DFT (r2SCAN) gives rhombohedral BaTiO3 [R3m] (+1.6% biaxial strain in the (11-20) plane) an E_strained − E_unstrained of 5.103 meV per atom and a mean in-plane stress (negative in compression) of 3.769 GPa.
r²SCAN+D4 predicts that LiBiS₂ [R3̄m] (-0.75% isotropic strain within the (0001) plane) has an E_strained − E_unstrained of 0.887 meV per atom and a mean in-plane stress (negative in compression) of -0.860 GPa.
GFN1-xTB (tight binding) gives Rh₇Ga [Fm3̄m] (uniaxial strain ε = +1.6% along [001]) an E_strained − E_unstrained of 2.264 meV per atom and a σ_uniaxial (tensile > 0) of 2.806 GPa.
DFT (r2SCAN) gives cubic CaSiO3 perovskite [Pm-3m] (+3% biaxial strain in the (110) plane) an E_strained − E_unstrained of 27.21 meV per atom and a mean in-plane stress (negative in compression) of 15.12 GPa.
MEAM (force field) predicts that L12 PtNi₃ [Pm3̄m] (+1.5% isotropic strain within the (001) plane) has an E_strained − E_unstrained of 4.163 meV per atom and a mean in-plane stress (negative in compression) of 3.650 GPa.
DFT (r2SCAN) predicts that Cu₂ZnSnS₃Se [P1] (uniaxial strain ε = -1% along [010]) has an E_strained − E_unstrained of 0.319 meV per atom and a σ_uniaxial (tensile > 0) of -0.499 GPa.
DFT (PBEsol) gives Sr₂AuBiO₆ [C2/m] (-0.8% isotropic strain within the (010) plane) an E_strained − E_unstrained of 0.870 meV per atom and a mean in-plane stress (negative in compression) of -1.165 GPa.
DFT (PBEsol) predicts that Sr₄SbTe₂Cl [I4/mmm] (-1.2% isotropic strain within the (100) plane) has an E_strained − E_unstrained of 2.666 meV per atom and a mean in-plane stress (negative in compression) of -1.059 GPa.
DFT-LDA predicts that ordered In₀.₂₅Al₀.₇₅Sb₀.₂₅As₀.₇₅ [P3m1] (+3% isotropic strain within the (101̄0) plane) has an E_strained − E_unstrained of 17.36 meV per atom and a mean in-plane stress (negative in compression) of 3.653 GPa.
DFT (r2SCAN) predicts that Ga₄Al₃PAs₆ [R3m] (uniaxial strain ε = -3% along [0001]) has an E_strained − E_unstrained of 9.291 meV per atom and a σ_uniaxial (tensile > 0) of -4.412 GPa.
DFT (PBEsol) gives double perovskite Ba₂HoSbO₆ (-4.5% isotropic strain within the (001) plane) (remark: not the ground state; doubtful: the cells may be in different spin or electronic states, so their differences needn't come from the stated change) an E_strained − E_unstrained of 83.38 meV per atom.
hybrid DFT (HSE06) predicts that chalcopyrite AgTlSe₂ [I4̄2d] (-2.25% isotropic strain within the (100) plane) has an E_strained − E_unstrained of 3.716 meV per atom and a mean in-plane stress (negative in compression) of -0.917 GPa.
optB88-vdW gives Te [P3₁21] (applied [0001]–[11̄00] shear of +3%) an E_strained − E_unstrained of 3.480 meV per atom and a stress in shear of 1.094 GPa.
N12 predicts that MgCd₂O₃ [P3̄m1] (+1.5% isotropic strain within the (0001) plane) has an E_strained − E_unstrained of 3.484 meV per atom and a mean in-plane stress (negative in compression) of 3.390 GPa.
PET-OMat-S (machine-learned potential) gives CdHg2ZnTe4 [P-4m2] (+1% biaxial strain in the (110) plane) an E_strained − E_unstrained of 0.830 meV per atom and a mean in-plane stress (negative in compression) of 0.390 GPa.
PET-OMat-S (machine-learned potential) predicts that V8Rh [I4/mmm] (+2.4% uniaxial strain along [001]) has an E_strained − E_unstrained of 4.181 meV per atom and a σ_uniaxial (tensile > 0) of 4.169 GPa.
PET-OMAD-S (machine-learned potential) predicts that Ta2AlC MAX phase [P63/mmc] (+2.4% biaxial strain in the (10-10) plane) has an E_strained − E_unstrained of 18.48 meV per atom and a mean in-plane stress (negative in compression) of 8.341 GPa.
PET-OMat-S (machine-learned potential) predicts that BeTe [F-43m] (-0.75% uniaxial strain along [110]) has an E_strained − E_unstrained of 0.473 meV per atom and a σ_uniaxial (tensile > 0) of -0.831 GPa.
MACE-MPA-0 (machine-learned potential) gives In₄BiSb₃ [P4̄3m] (uniaxial strain ε = +0.8% along [001]) an E_strained − E_unstrained of 0.184 meV per atom and a σ_uniaxial (tensile > 0) of 0.203 GPa.
DFT (r2SCAN) predicts that LaZnPO [R3̄m] (uniaxial strain ε = -4.5% along [112̄0]) has an E_strained − E_unstrained of 18.35 meV per atom and a σ_uniaxial (tensile > 0) of -7.085 GPa.
DFT (r2SCAN) gives RuIn₃ [P4₂/mnm] (-2.4% isotropic strain within the (110) plane) an E_strained − E_unstrained of 15.15 meV per atom and a mean in-plane stress (negative in compression) of -4.641 GPa.
PET-OMat-S (machine-learned potential) predicts that Cu₂Al₃ [P3̄m1] (applied [112̄0]–[0001] shear of +3.6%) has an E_strained − E_unstrained of 2.129 meV per atom and a stress in shear of 1.293 GPa.
DFT (PBEsol) predicts that GaPOS3 [P1] (-1.2% uniaxial strain along [001]) has an E_strained − E_unstrained of 0.272 meV per atom and a σ_uniaxial (tensile > 0) of -0.353 GPa.
vdW-DF-cx gives CuAu-ordered CuAlSe₂ (uniaxial strain ε = +1.6% along [110]) (remark: doubtful: differences from other cells or methods may come from unequal k-meshes, smearings or other settings) an E_strained − E_unstrained of 0.757 meV per atom.
r²SCAN+D3(BJ) gives gamma-GaSe [R3m] (uniaxial strain ε = +0.8% along [112̄0]) an E_strained − E_unstrained of 0.458 meV per atom and a σ_uniaxial (tensile > 0) of 0.739 GPa.
MACE-MPA-0+D3(BJ) (machine-learned potential) predicts that GeSe₂O₆ [P2₁/c] (+1% isotropic strain within the (100) plane) (remark: doubtful: it relaxed to a cell whose proportions differ from the given one's by over 8%) has an E_strained − E_unstrained of 0.666 meV per atom and a mean in-plane stress (negative in compression) of 0.746 GPa.
PET-OMAD-S (machine-learned potential) gives Hf₂WAl₃ [R3̄m] (+3% strain along [0001], no Poisson relaxation) an E_strained − E_unstrained of 11.22 meV per atom and a σ_uniaxial (tensile > 0) of 6.554 GPa.
BEEF-vdW predicts that anatase HfO2 [I41/amd] (+1% uniaxial strain along [001]) has an E_strained − E_unstrained of 0.535 meV per atom and a σ_uniaxial (tensile > 0) of 1.356 GPa.
r²SCAN+D4 gives AgZn₂GaSe₄ [I4̄2m] (+2.4% strain along [110], no Poisson relaxation) an E_strained − E_unstrained of 4.212 meV per atom and a σ_uniaxial (tensile > 0) of 2.362 GPa.
SevenNet-l3i5 (machine-learned potential) gives ErFe2Si2 [I4/mmm] (-1% biaxial strain in the (001) plane) an E_strained − E_unstrained of 2.034 meV per atom and a mean in-plane stress (negative in compression) of -2.151 GPa.
PET-OMat-S (machine-learned potential) gives ordered LiGaSe₁.₅Te₀.₅ [C2] (+1% isotropic strain within the (010) plane) an E_strained − E_unstrained of 0.846 meV per atom and a mean in-plane stress (negative in compression) of 0.510 GPa.
DFT-LDA predicts that Nb₂MoO₈ [P1] (+2.4% isotropic strain within the (001) plane) has an E_strained − E_unstrained of 12.13 meV per atom and a mean in-plane stress (negative in compression) of 5.557 GPa.